First-principles data

| crystal | case | method | remark | total electron-impact ionization cross section Q_ion(50 eV) [Å²] | total electron-impact ionization cross section Q_ion(70 eV) [Å²] | total electron-impact ionization cross section Q_ion(100 eV) [Å²] | total electron-impact ionization cross section Q_ion(200 eV) [Å²] | total electron-impact ionization cross section Q_ion(500 eV) [Å²] | total electron-impact ionization cross section Q_ion(1000 eV) [Å²] |
|---|---|---|---|---|---|---|---|---|---|
| gaseous ScCp3 | name: tris(cyclopentadienyl)scandium | binary-encounter-Bethe (BEB) theory on G0W0 levels//ωB97X-D3(BJ) | not checked against measurements | 39.8 | 41.4 | 39.9 | 31.2 | 18.1 | 10.9 |
| gaseous TiCp | name: (cyclopentadienyl)titanium | binary-encounter-Bethe (BEB) theory on G0W0 levels//ωB97X-D3(BJ) | not checked against measurements; a ground state's spin is unsure | 16.4 | 16.9 | 16.1 | 12.6 | 7.38 | 4.47 |
| gaseous SnEt | name: ethyltin | binary-encounter-Bethe (BEB) theory on G0W0 levels//ωB97X-D3(BJ) | not checked against measurements | 11.5 | 11.4 | 10.5 | 7.75 | 4.31 | 2.56 |
| gaseous LuMe2 | name: dimethyllutetium | binary-encounter-Bethe (BEB) theory on G0W0 levels//ωB97X-D3(BJ) | not checked against measurements | 12.1 | 12.5 | 12.1 | 9.73 | 6.13 | 3.99 |